DFT results

Calculations on tetragonal LiAlH4 (LAH) (space group I41/a) with DFT (r2SCAN) yield a total releasable H2 content by weight of 10.62 %.

Calculations on orthorhombic ZnNaH3 (space group Pbcm) with DFT (r2SCAN) yield a total releasable H2 content by weight of 3.31 %.